Computed values

amorphous HfO<sub>2</sub> surface with an OH density of 6.7 nm⁻², reaction [C2H2N3]* + HfCp(NMe2)3 → NMe2* + [C2H2N3]Hf(C5H5)(NMe2)2* (HfCp(NMe2)3 = (cyclopentadienyl)tris(dimethylamido)hafnium) at a full inhibitor layer of 1,2,4-triazole (bound by triazole + OH* → C2H2N3* + H2O; 4.2 per nm²), less one molecule per cell,, surface cell area 1.19 nm² by ωB97M-V//r²SCAN+rVV10 (remark: not checked against measurements; one patch of a glass that a learned potential made) -> final-state energy with products adsorbed, relative to reactants at infinite separation -0.84 eV
amorphous SiO2 with 4.1 OH per nm², reaction RuCpEt(CO)2 → Ru(C5H5)Et(CO)* + CO (RuCpEt(CO)2 = dicarbonyl(cyclopentadienyl)(ethyl)ruthenium) at a full inhibitor layer of acetic acid (bound by AcOH + OH* → C2H3O2* + H2O; 3.4 per nm²), 1.45 nm² cell by ωB97M-V//r²SCAN+rVV10 (remark: not checked against measurements; one patch of a glass that a learned potential made; the slab has a lower form) -> final-state energy with products adsorbed, relative to reactants at infinite separation 0.95 eV